Computed values

* NaLi3Au2Bi2 (Pm, no. 6): DFT (PBE) density 7.70 g/cm³, energy above competing phases 44 meV/atom, cohesive energy 2.53 eV/atom, states at Fermi level 0.07 per eV per atom
* LuMgAg (P-62m, no. 189): r2SCAN meta-GGA density 7.64 g/cm³, energy above competing phases -25 meV/atom, cohesive energy 3.21 eV/atom, states at Fermi level 0.71 per eV per atom
* ScNiAs (F-43m, no. 216): DFT (PBE) density 5.97 g/cm³, cohesive energy 4.93 eV/atom
* YCI (C2/m, no. 12): DFT (PBEsol) density 5.21 g/cm³, states at Fermi level 0.29 per eV per atom
* HfRhAl (Pnma): r2SCAN meta-GGA density 10.14 g/cm³, cohesive energy 6.04 eV/atom, states at Fermi level 0.469 per eV per atom
* half-Heusler ZrPdSn: DFT (PBE) density 8.05 g/cm³, energy above competing phases -118 meV/atom, cohesive energy 5.15 eV/atom; vs experiment: density 8.32 g/cm³ (AgAsMg type, powder, X-ray density)
* La2O2(CO3) (Ama2, no. 40): DFT (PBE) density 5.24 g/cm³, energy above competing phases 20 meV/atom, cohesive energy 6.80 eV/atom
* FeO2H (P2/c, no. 13): r²SCAN+rVV10 density 4.16 g/cm³, energy above competing phases 66 meV/atom, cohesive energy 4.66 eV/atom; vs experiment: FeO2H (goethite, Pnma): density 4.28 g/cm³ (natural mineral, given as specific gravity)
* Mn2SbO6 (P42/mnm, no. 136): r2SCAN meta-GGA density 5.81 g/cm³, cohesive energy 4.75 eV/atom, states at Fermi level 0.12 per eV per atom
* BaPa2VN5 (Immm, no. 71): r2SCAN meta-GGA density 9.23 g/cm³, energy above competing phases 4 meV/atom, cohesive energy 6.49 eV/atom
* CaCo2O4 (P-6, no. 174): r²SCAN+U density 5.59 g/cm³
* UMo2Ir9 (R-3m, no. 166): r2SCAN meta-GGA density 19.87 g/cm³, energy above competing phases 55 meV/atom, cohesive energy 7.14 eV/atom, states at Fermi level 0.70 per eV per atom